α-cristobalite SiO2(101) with 4.9 single silanols per nm², etch step (*CH2)2(*O)SiF + H2O(g) → (*CH2)(*O)SiF(OH) + *CH3 (H2O breaking the Si-C back bond; CH2 in place of two of the site's O neighbours), 1.63 nm² cell by transition-state theory on ωB97M-V//r2SCAN+rVV10 with a CCSD(T) cluster correction (remark: r2SCAN+rVV10 missed its lab check on barriers) → log10 of the gas-surface reaction rate per open site in s⁻¹ at 1 Torr and 25 °C, gas phase as the initial state -28.6, log10 of the gas-surface reaction rate per open site in s⁻¹ at 1 Torr and 250 °C, gas phase as the initial state -15.6, log10 of the gas-surface reaction rate per open site in s⁻¹ at 1 Torr and 600 °C, gas phase as the initial state -8.6, log10 k (k in s⁻¹) at 25 °C, starting from the adsorbed state -25.9, log10 k (k in s⁻¹) at 250 °C, starting from the adsorbed state -9.6, log10 k (k in s⁻¹) at 600 °C, starting from the adsorbed state -1.0
(100) silicon with a 2×1 dimer reconstruction and every dimer atom singly F-terminated, etch step (*Si)2(*SiF)SnF + HF(g) → (*Si)2SnF2 + *SiHF (HF breaking the Sn-Si dimer bond; Sn in place of the reacting Si atom), 1.18 nm² cell by transition-state theory on RPBE//r2SCAN+rVV10 (remark: r2SCAN+rVV10 missed its lab check on barriers) → log10 of the elementary-step rate per free surface site in s⁻¹ from the gas at p = 1 Torr and T = 25 °C -16.2, log10 of the elementary-step rate per free surface site in s⁻¹ from the gas at p = 1 Torr and T = 250 °C -8.1, log10 of the elementary-step rate per free surface site in s⁻¹ from the gas at p = 1 Torr and T = 600 °C -3.6
Si0.5Ge0.5(100)-(2×1), with one Cl on each dimer atom, etch step Cl2(g) → Cl (held as an anion, near the surface but with no covalent bond to it) + Cl (on the site's own Si and its neighbour Ge), with the surface's Si-Ge parted (the first reaction of Cl2 near the Si-Ge back bond of (*Ge)(*GeCl)(*Si)SiCl), 1.22 nm² cell by transition-state theory on HSE06-D3(BJ)//r2SCAN+rVV10 (remark: r2SCAN+rVV10 missed its lab check on barriers; another bond may react more easily; one random arrangement of the alloy) → log10 of the gas-surface reaction rate per open site in s⁻¹ at 1 Torr and 25 °C, gas phase as the initial state -6.4, log10 of the gas-surface reaction rate per open site in s⁻¹ at 1 Torr and 250 °C, gas phase as the initial state -2.6, log10 of the gas-surface reaction rate per open site in s⁻¹ at 1 Torr and 600 °C, gas phase as the initial state -0.4, log10 k (k in s⁻¹) at 25 °C, starting from the adsorbed state 0.2, log10 k (k in s⁻¹) at 250 °C, starting from the adsorbed state 5.2